Calculated properties

Q: What does r2SCAN+U give for Cu3GaV4O14 [No. 1]?
A: The Bader partial charge averaged over Cu sites is 1.19 e, the Bader partial charge averaged over Ga sites is 2.05 e, the Bader partial charge averaged over V sites is 2.31 e and the Bader partial charge averaged over O sites is -1.06 e.